crystal & space group & theory & remark & result \\
\hline
delafossite CuScO$_2$ & R$\bar{3}$m & r2SCAN & no self-trapped carrier was found & hole self-trapping energy 0.00 eV \\
Ba$_6$In$_2$O$_9$ & I4/m & r2SCAN & - & hole self-trapping energy 0.47 eV; depth of the self-trapped hole's level 1.13 eV \\
Na$_3$CuAl$_4$O$_8$ & P1 & r2SCAN & - & hole self-trapping energy 1.12 eV; depth of the self-trapped hole's level 2.03 eV \\
GeSi2O6 & C2 & r2SCAN & - & hole self-trapping energy 0.77 eV; depth of the self-trapped hole's level 2.18 eV \\
MgSn(BO3)2 & R-3 & r2SCAN & - & hole self-trapping energy 0.70 eV; depth of the self-trapped hole's level 1.95 eV \\
GaSi$_{22}$O$_{44}$(AsO$_4$) & C2 & r2SCAN & - & hole self-trapping energy 1.18 eV; depth of the self-trapped hole's level 2.68 eV \\
Ca3CdO4 & Pm-3m & r2SCAN & - & hole self-trapping energy 0.07 eV; depth of the self-trapped hole's level 0.45 eV \\
MoOF4 & I4 & r2SCAN+rVV10 & - & hole self-trapping energy 1.26 eV; depth of the self-trapped hole's level 3.20 eV; hole hopping barrier 0.37 eV \\
BaZnOS & Cmcm & r2SCAN & no self-trapped carrier was found & hole self-trapping energy 0.00 eV \\
BeB12H12 & I4/mcm & r2SCAN+rVV10 & - & hole self-trapping energy 0.43 eV; depth of the self-trapped hole's level 1.05 eV \\
RbSbO$_3$ & Pn$\bar{3}$ & r2SCAN+rVV10 & - & hole self-trapping energy 1.05 eV; depth of the self-trapped hole's level 2.13 eV \\
thortveitite-type In$_2$Si$_2$O$_7$ & - & r2SCAN & - & hole self-trapping energy 0.91 eV; depth of the self-trapped hole's level 2.25 eV \\
ordered Rb$_{0.5}$Li$_{0.5}$O & C2/m & r2SCAN & - & hole self-trapping energy 1.09 eV; depth of the self-trapped hole's level 2.43 eV \\
B4O3N2 & Cm & r2SCAN+rVV10 & no self-trapped carrier was found & hole self-trapping energy 0.00 eV \\
ordered Ga$_{1.5}$Al$_{0.5}$O$_3$ & Cm & r2SCAN & - & hole self-trapping energy 0.67 eV; depth of the self-trapped hole's level 1.88 eV \\
K$_6$Si$_2$H$_5$S$_4$Cl & I4 & r2SCAN & - & hole self-trapping energy 0.85 eV; depth of the self-trapped hole's level 1.82 eV \\
ZnBe2O3 & I-4m2 & r2SCAN & - & hole self-trapping energy 0.32 eV; depth of the self-trapped hole's level 0.85 eV \\
Na$_2$GeS$_3$ & P2$_1$/c & r2SCAN+rVV10 & - & hole self-trapping energy 0.19 eV; depth of the self-trapped hole's level 0.79 eV \\
Na$_2$Ca$_3$(O$_2$)$_4$ & C2/c & r2SCAN & - & hole self-trapping energy 1.22 eV; depth of the self-trapped hole's level 2.75 eV \\
Rb$_2$HgH$_4$ & Pnma & r2SCAN & - & hole self-trapping energy 0.99 eV; depth of the self-trapped hole's level 2.33 eV \\
ZnV$_2$Si$_{21}$O$_{48}$ & C2 & r2SCAN+rVV10 & - & hole self-trapping energy 0.90 eV; depth of the self-trapped hole's level 1.92 eV \\
Cs$_2$CuAlCl$_5$F & P$\bar{1}$ & r2SCAN & - & hole self-trapping energy 1.30 eV; depth of the self-trapped hole's level 2.46 eV \\
MgB$_2$Se$_4$ & I$\bar{4}$ & r2SCAN & no self-trapped carrier was found & hole self-trapping energy 0.00 eV \\
Si$_9$O$_{17}$ & P3$_1$ & r2SCAN & - & hole self-trapping energy 0.39 eV; depth of the self-trapped hole's level 1.54 eV \\